Simulation summary

Task: estimate the LAK on r²SCAN geometries result for the β polymorph of Ga2O3 (C2/m) with 6.3×10²⁰ lead atoms per cm³ in place of 1.67% of its gallium atoms (periodic array of neutral dopants, site beside 6 O, at the undoped r2SCAN lattice, site symmetry m, no spin-orbit coupling) (remark: not checked against measurements; another form is close in energy, and other methods may prefer it).
Answer: theoretical average majority-spin in-gap impurity band energy relative to the VBM 2.16 eV, theoretical lower edge of the majority-spin in-gap impurity band relative to the VBM 2.06 eV, theoretical energy from the top of the valence band to the top of the majority-spin impurity band within the bandgap 2.18 eV, fractional occupation of the majority-spin impurity band in the band gap 100 %, dopant (Pb) contribution to the spin-majority defect band in the gap 38 % and weight of the majority-spin in-gap impurity band on the neighbors of Pb 50 %

Q: What does TASK on r²SCAN geometries give for Pb-doped GaN (P63mc, 2.78% of Ga sites substituted, 1.2×10²¹ cm⁻³) (periodic array of neutral dopants, at the undoped r2SCAN lattice, no spin-orbit coupling) (remark: not checked against measurements)?
A: The theoretical average majority-spin in-gap impurity band energy relative to the VBM is 2.19 eV, the theoretical lower edge of the majority-spin in-gap impurity band relative to the VBM is 1.86 eV, the theoretical energy from the top of the valence band to the top of the majority-spin impurity band within the bandgap is 2.26 eV, the fractional occupation of the majority-spin impurity band in the band gap is 100 %, the dopant (Pb) contribution to the spin-majority defect band in the gap is 32 % and the weight of the majority-spin in-gap impurity band on the neighbors of Pb is 53 %.

Q: What does r2SCAN give for GaAlAs2 (P-4m2) with C on 6.25% of the Al sites (6.8×10²⁰ cm⁻³) (ordered alloy, periodic array of neutral dopants, at the undoped r2SCAN lattice, no spin-orbit coupling) (remark: not checked against measurements)?
A: The theoretical average majority-spin in-gap impurity band energy relative to the VBM is 1.07 eV, the theoretical lower edge of the majority-spin in-gap impurity band relative to the VBM is 0.71 eV, the theoretical energy from the top of the valence band to the top of the majority-spin impurity band within the bandgap is 1.18 eV, the fractional occupation of the majority-spin impurity band in the band gap is 89 %, the dopant (C) contribution to the spin-majority defect band in the gap is 21 % and the weight of the majority-spin in-gap impurity band on the neighbors of C is 36 %.

Q: What does TASK on r²SCAN geometries give for AlSb (F-43m) with Ge replacing 3.12% of the Al atoms (5.4×10²⁰ cm⁻³) (periodic array of neutral dopants, at the undoped r2SCAN+rVV10 lattice, no spin-orbit coupling) (remark: not checked against measurements)?
A: The theoretical average majority-spin in-gap impurity band energy relative to the VBM is 1.35 eV, the theoretical lower edge of the majority-spin in-gap impurity band relative to the VBM is 1.02 eV, the theoretical energy from the top of the valence band to the top of the majority-spin impurity band within the bandgap is 1.44 eV, the fractional occupation of the majority-spin impurity band in the band gap is 94 %, the dopant (Ge) contribution to the spin-majority defect band in the gap is 21 % and the weight of the majority-spin in-gap impurity band on the neighbors of Ge is 53 %.

Q: What does LAK on r²SCAN geometries give for crystalline InGaZnO4 (R3m) at a substitutional Se doping level of 1.4×10²¹/cm³ (Ga-site fraction 11.1%) (crystal with Ga and Zn in separate layers, periodic array of neutral dopants, at the undoped r2SCAN lattice, site symmetry m, no spin-orbit coupling) (remark: not checked against measurements; another form is close in energy, and other methods may prefer it)?
A: The theoretical average majority-spin in-gap impurity band energy relative to the VBM is 0.81 eV, the theoretical lower edge of the majority-spin in-gap impurity band relative to the VBM is 0.77 eV, the theoretical energy from the top of the valence band to the top of the majority-spin impurity band within the bandgap is 0.85 eV, the fractional occupation of the majority-spin impurity band in the band gap is 100 %, the dopant (Se) contribution to the spin-majority defect band in the gap is 42 % and the weight of the majority-spin in-gap impurity band on the neighbors of Se is 37 %.

Q: What does LAK on r²SCAN geometries give for a 3C-SiC crystal (F-43m) with 3.0×10²¹ zinc atoms per cubic centimeter incorporated on 6.25% of its carbon sites (periodic array of neutral dopants, at the undoped r2SCAN lattice, no spin-orbit coupling) (remark: not checked against measurements; the valence band edge is ill-defined)?
A: The theoretical average majority-spin in-gap impurity band energy relative to the VBM is 1.19 eV, the theoretical lower edge of the majority-spin in-gap impurity band relative to the VBM is 0.80 eV, the theoretical energy from the top of the valence band to the top of the majority-spin impurity band within the bandgap is 1.67 eV, the fractional occupation of the majority-spin impurity band in the band gap is 100 %, the dopant (Zn) contribution to the spin-majority defect band in the gap is 29 % and the weight of the majority-spin in-gap impurity band on the neighbors of Zn is 28 %.

Q: What does LAK on r²SCAN geometries give for F-43m AlSb with [Sn_Al] = 1.1×10²¹ cm⁻³ (6.25% of Al sites) (periodic array of neutral dopants, at the undoped r2SCAN+rVV10 lattice, no spin-orbit coupling) (remark: not checked against measurements; its carriers are neither clearly free nor bound)?
A: The theoretical average majority-spin in-gap impurity band energy relative to the VBM is 1.45 eV, the theoretical lower edge of the majority-spin in-gap impurity band relative to the VBM is 1.05 eV, the theoretical energy from the top of the valence band to the top of the majority-spin impurity band within the bandgap is 1.58 eV, the fractional occupation of the majority-spin impurity band in the band gap is 88 %, the dopant (Sn) contribution to the spin-majority defect band in the gap is 21 % and the weight of the majority-spin in-gap impurity band on the neighbors of Sn is 49 %.

Q: What does TASK on r²SCAN geometries give for Si (Fd-3m) with Mn on 3.12% of the Si sites (1.5×10²¹ cm⁻³) (periodic array of neutral dopants, at the undoped r2SCAN lattice, no spin-orbit coupling) (remark: not checked against measurements; its carriers are neither clearly free nor bound; the valence band edge is ill-defined)?
A: The theoretical average majority-spin in-gap impurity band energy relative to the VBM is 0.38 eV, the theoretical lower edge of the majority-spin in-gap impurity band relative to the VBM is 0.04 eV, the theoretical energy from the top of the valence band to the top of the majority-spin impurity band within the bandgap is 0.89 eV, the fractional occupation of the majority-spin impurity band in the band gap is 11 %, the dopant (Mn) contribution to the spin-majority defect band in the gap is 26 % and the weight of the majority-spin in-gap impurity band on the neighbors of Mn is 30 %.